Simulation summary

At the PBEsol level, GeSi₂O₆ in C2 (biaxial ε∥ = -1.5%, (001) plane) shows a CBM effective mass of 0.52 m_e.
According to MS2, BaCaTi₂O₆ in P4mm (biaxial ε∥ = -1.5%, (001) plane) has a CBM effective mass of 0.79 m_e.
At the PBE level, monoclinic zirconium oxide shows a CBM effective mass of 1.65 m_e.
According to LDA, a 2D form of GeS (germanium monosulfide) (biaxial in-plane strain ε = +1.2%) has a CBM effective mass of 0.46 m_e.
According to MS2, SiO₂ (silicon dioxide) in P6₄22 (+4.5% biaxial strain parallel to (0001), zero out-of-plane strain) has a CBM effective mass of 0.48 m_e. When SiO2 (amorphous) is measured, the electron mass is 0.5 m_e (film, tunnelling effective mass, thermally grown thin oxide, Fowler-Nordheim tunnelling).
According to LDA, Ge₄SSe₃ in Pm (biaxial ε∥ = -2%, (001) plane) has a CBM effective mass of 0.21 m_e.
According to LDA, CaZrO3 in Pnma has a CBM effective mass of 0.83 m_e.
According to LDA, In₂Al₂PAs₃ in R3m has a CBM effective mass of 0.06 m_e.
At the r2SCAN level, zinc-blende AlP in F-43m (+2.4% uniaxial strain along [110]) (remark: doubtful: the result may have an error that comes from the set-up or the analysis) shows a CBM effective mass of 0.34 m_e.
According to PBEsol, KNaNb₂O₆ (sodium potassium niobate) in R3m (+1.2% [0001]/[1-100] shear strain) has a CBM effective mass of 0.75 m_e.
According to PBE, Cd₂PbSe₃ in I-4m2 has a CBM effective mass of 0.27 m_e.
According to AM05, Pb₂AlSbO₆ in P4/mmm has a CBM effective mass of 0.33 m_e.